Calculations on an H atom (of a hydroxyl; nearest O at 1.000 and 1.66 Å; its O has Ga at 1.90 Å (which has 4 O), Ga at 1.93 Å (4 O)) at interstitial H (charge +1; as a hydroxyl; nearest metals Ga at 2.4 Å, Zn at 2.5 Å, Ga at 2.5 Å, Ga at 2.6 Å and Zn at 3.3 Å) in amorphous Ga-Zn mixed oxide with a molar Ga-to-Zn ratio of 2:1 with LAK on r2SCAN geometries (remark: such values missed their lab check, which had only other elements; a learned potential made the glass) yield a ²H quadrupole coupling C_Q (eQV_zz/h) of 0.191 MHz and an EFG asymmetry parameter η of 0.11.